compound	system	method	remark	result
α-cristobalite SiO2(101) with 4.9 single silanols per nm²	band of the umbrella of CH3 bonded to N (mixed with the antisymmetric deformation of CH3 bonded to N; 6 modes per cell) at the reacting site after the step La-O-H* + Hf(NMe2)4 → La-O-Hf(NMe2)3* + HNMe2 (earlier: LaCp3 binds at O-H and loses Cp as CpH, then H2O replaces the grafted group's Cp with OH, releasing CpH (twice)), 1.6 nm² cell	rev-vdW-DF2	such values missed their lab check in r2SCAN+rVV10; other bonds also changed, which the equation doesn't show; the product may have lower forms	harmonic wavenumber (intensity-weighted mean) 1410 cm-1
hydroxylated m-HfO₂(001) with 7.6 bridging OH/nm²	band of the Hf-Cl stretch of Cl bonded to Hf (mixed with the Hf-O stretch of OH bonded to two Hf; one mode per cell) at the reacting site before the step O-H* + (O)2HfCl2* → (O)3HfCl* + HCl (earlier: HfCl4 binds at O-H and loses Cl as HCl, then the grafted group loses Cl as HCl to another O-H; one surface proton had also moved), 1.1 nm² surface cell	rev-vdW-DF2	such values missed their lab check in r2SCAN+rVV10; less sure, as it couples to atoms that were held	harmonic wavenumber 361 cm-1